## initially bare Cu(111), then modified (added I: 1.5 per nm²), recoil ejection of I from the surface, kick along the outward normal to the I atom, which has 3 I-Cu bonds to the surface and is outermost, 0.66 nm² cell at 0 K
DFT-r2SCAN results
mean I-Cu bond length between it and the substrate before the kick: 2.67 Å
Bader partial charge on the recoil iodine atom before it is kicked: -0.30 e
average net atomic charge (Bader) per Cu atom bonded to it before the recoil is applied: 0.06 e